Simulation summary

| Compound | System | Functional | Remark | ¹⁷O NMR quadrupolar coupling parameter C_Q [MHz] |
|---|---|---|---|---|
| a-InGaZnO4 obtained at a quenching rate of 270 K ps⁻¹ | O atom (bonded to 2 Ga and 1 Zn; 3.15 Å from the defect) at an O vacancy holding one H (charge -1; as H on metal; the missing O was bonded to 1 In and 3 Zn; nearest metals In at 1.6 Å, In at 1.8 Å, Zn at 2.0 Å, Zn at 3.6 Å and In at 3.9 Å) | LAK on r²SCAN geometries | such values missed their lab check; a learned potential made the glass; metals trap two of the electrons, and in HSE06 such forms are almost never as stable as charge +1; includes a lasting rearrangement of the glass | 5.20 |